{"compound": "α-cristobalite SiO₂(101) with 4.9 × 10¹⁴ F atoms per cm²", "system": "reaction Si* + F* + Hacac(g) → Si(acac)* + HF(g) at a top Si atom (originally bonded to 3 O and 1 F), 1.63 nm² surface cell", "method": "HSE06-D3(BJ)//r2SCAN+rVV10", "remark": "not checked against measurements", "reaction energy of the ligand's uptake [eV]": 0.40}
{"compound": "As in place of one Si atom 0.6 Å below the Si-terminated hexagonal MoSi2(10-11) surface", "method": "rev-vdW-DF2", "vertical position of As above the clean surface's outermost atoms [Å]": -0.34, "displacement Δr of As from its nominal lattice site [Å]": 0.24, "shortest As–Mo distance [Å]": 2.63, "shortest As–Si distance [Å]": 2.64, "net Bader charge of As [e]": -0.35, "maximum relaxation distance of any host atom [Å]": 0.04}